Simulation summary

| formula | method | remark | barrier to pass through the sheet from its deepest site [eV] |
|---|---|---|---|
| one Rh atom on defect-free freestanding single-layer GaSe | r²SCAN+rVV10 | not checked against measurements | 2.38 |
| one Zr atom on unsupported monolayer 1H-MoS2 with a 21.8° tilt boundary of pentagon-heptagon pairs, S-S bonded | rev-vdW-DF2 on r²SCAN+rVV10 geometries | not checked against measurements; leaving the opening costs more | 1.69 |
| one Co atom on free-standing pristine monolayer 1H-WSe2, at 2% biaxial tension | rev-vdW-DF2 on r²SCAN+rVV10 geometries | not checked against measurements | 0.89 |
| one W atom on defect-free freestanding single-layer 1H-MoSe2 | rev-vdW-DF2 on r²SCAN+rVV10 geometries | not checked against measurements; the top is a crossing of two electronic states; assumes that the spin changes freely; a lower state that displaces an atom of the sheet isn't counted | 1.82 |
| one Ru atom on defect-free freestanding single-layer GaSe | RPBE on r²SCAN+rVV10 geometries | not checked against measurements | 3.43 |
| one W atom on defect-free freestanding single-layer InSe | HSE06+rVV10 on r²SCAN+rVV10 geometries | not checked against measurements | 2.63 |
| single Ru atom on S-deficient freestanding monolayer GaS, one S atom removed from the top surface | r²SCAN+rVV10 | not checked against measurements; the highest hop lies on one face, not in the crossing; leaving the opening costs more | 5.31 |
| one Cr atom on free-standing monolayer 1T-SnS2 with one S vacancy in the upper face | rev-vdW-DF2 on r²SCAN+rVV10 geometries | not checked against measurements; a lower state that displaces an atom of the sheet isn't counted | 1.92 |
| one Mg atom on free-standing monolayer InSe with one Se vacancy in the upper face | r²SCAN+rVV10 | not checked against measurements; leaving the opening costs more; a lower state that displaces an atom of the sheet isn't counted | 1.00 |
| one Mo atom on defect-free freestanding single-layer GaS | r²SCAN+rVV10 | not checked against measurements; the top is a crossing of two electronic states; the highest hop lies on one face, not in the crossing; assumes that the spin changes freely | 2.36 |
| one Y atom on a substrate-free 1T-PtS2 single layer with an isolated S vacancy in the upper atomic plane of S | r²SCAN+rVV10 | not checked against measurements | 2.14 |
| one Rh atom on defect-free freestanding single-layer InSe | rev-vdW-DF2 on r²SCAN+rVV10 geometries | not checked against measurements | 1.75 |
| Sn adatom on free-standing 1L 1H-MoSe2 with one V_Mo point defect | HSE06+rVV10 on r²SCAN+rVV10 geometries | not checked against measurements; leaving the opening costs more | 2.26 |
| single Zr atom on freestanding pristine monolayer 1T-SnS2 | HSE06+rVV10 on r²SCAN+rVV10 geometries | not checked against measurements; assumes that the spin changes freely | 3.46 |
| one Al atom on free-standing pristine monolayer 1H-WSe2, at 6% biaxial tension | HSE06+rVV10 on r²SCAN+rVV10 geometries | not checked against measurements | 2.68 |
| one Ir atom on free-standing monolayer 1H-TaS2 with O in place of one S of the upper face | r²SCAN+rVV10 on rev-vdW-DF2 geometries | not checked against measurements; noisy, as this method makes the sheet falsely magnetic | 3.46 |
| one Co atom on free-standing pristine monolayer 1T-PtS2 | rev-vdW-DF2 on r²SCAN+rVV10 geometries | not checked against measurements | 2.24 |
| lone Hf atom on free-standing graphene with a N–O alternately co-doped double vacancy (4 rim atoms substituted) | HSE06+rVV10 on r²SCAN+rVV10 geometries | not checked against measurements; leaving the opening costs more | 2.93 |
| one Ir atom on free-standing pristine monolayer 1H-WSe2, at 2% biaxial tension | r²SCAN+rVV10 | not checked against measurements; may not be converged | 1.35 |
| Pt single atom on free-standing 1L 1H-MoS2 with an opposite-face S divacancy at minimum separation, at 6% biaxial tensile strain | HSE06+rVV10 on r²SCAN+rVV10 geometries | not checked against measurements; this method shows no barrier at that structure | -0.03 |
| single Co atom on Se-deficient freestanding monolayer InSe, one Se atom removed from the top surface | r²SCAN+rVV10 | not checked against measurements | 1.96 |
| one Sr atom on a substrate-free 1T-SnS2 single layer with an isolated S vacancy in the upper atomic plane of S | rev-vdW-DF2 on r²SCAN+rVV10 geometries | not checked against measurements; the highest hop lies on one face, not in the crossing | 1.64 |
| single Zr atom on freestanding pristine monolayer 1T-PtS2 | rev-vdW-DF2 on r²SCAN+rVV10 geometries | not checked against measurements | 2.81 |
| single Re atom on freestanding pristine monolayer 1T-TiS2 | RPBE on r²SCAN+rVV10 geometries | not checked against measurements | 1.66 |
| single Ti atom on S-deficient freestanding monolayer GaS, one S atom removed from the top surface | rev-vdW-DF2 on r²SCAN+rVV10 geometries | not checked against measurements; leaving the opening costs more; a lower state that displaces an atom of the sheet isn't counted | 2.25 |
| Ru adatom on free-standing 1L 1H-WSe2 with one V_W point defect | rev-vdW-DF2 on r²SCAN+rVV10 geometries | not checked against measurements; the saddle is unconfirmed; leaving the opening costs more | 5.64 |
| single Pt atom on Se-deficient freestanding monolayer InSe, one Se atom removed from the top surface | rev-vdW-DF2 on r²SCAN+rVV10 geometries | not checked against measurements | 2.90 |
| one Li atom on a free-standing h-BN sheet, one layer thick, with a 21.8° grain boundary built from 5-7 dislocation cores with N-N bonds | r²SCAN+rVV10 | not checked against measurements | 2.21 |
| single Pd atom on freestanding 1T-TiS2 monolayer with two S vacancies at nearest sites on opposite faces | HSE06+rVV10 on r²SCAN+rVV10 geometries | not checked against measurements; the empty opening is metastable; assumes that the spin changes freely | 0.59 |
| one Nb atom on free-standing graphene with a divacancy whose 4 rim atoms are replaced by O | rev-vdW-DF2 on r²SCAN+rVV10 geometries | not checked against measurements; leaving the opening costs more; a lower state that displaces an atom of the sheet isn't counted | 1.28 |
| Li adatom on free-standing 1L 1H-WS2 with one V_W point defect | RPBE on r²SCAN+rVV10 geometries | not checked against measurements; leaving the opening costs more | 0.75 |
| one Ti atom on defect-free freestanding single-layer InSe | HSE06+rVV10 on r²SCAN+rVV10 geometries | not checked against measurements; the highest hop lies on one face, not in the crossing; assumes that the spin changes freely; a lower state that displaces an atom of the sheet isn't counted | 1.04 |